Within revTPSS, SnBi4O7 in P-3m1 is found to have a calculated energy band gap of 0.0 eV. Within PBEsol+DMFT, CoYP$_{2}$ in I$\bar{4}$m2, #119 is found to have a calculated energy band gap of 0.0 eV. Within hybrid DFT (HSE06), Cu$_{5}$LaF$_{8}$ in I$\bar{4}$m2, #119 is found to have a calculated energy band gap of 3.1 eV. Within vdW-DF2, Au5Se in P-62m is found to have a calculated energy band gap of 0.0 eV. PbN3Cl in P21/m was studied in hybrid DFT (HSE06), where its calculated energy band gap equals 3.9 eV. Within vdW-DF3-opt1, ordered In$_{0.25}$Ga$_{0.25}$Al$_{0.5}$N in R$\bar{3}$m, #166 ((0001) in-plane biaxial strain of +2%, no out-of-plane cell relaxation) is found to have a calculated energy band gap of 1.7 eV. Mn$_{6}$SSe$_{2}$Te$_{3}$ in Pm, #6 was studied in HISS (remark: not the ground state), where its calculated energy band gap equals 1.8 eV. Within HSE06+D3, SiSSe in C2/m (-4.5% biaxial strain in the (001) plane, other dimensions held) is found to have a calculated energy band gap of 3.2 eV.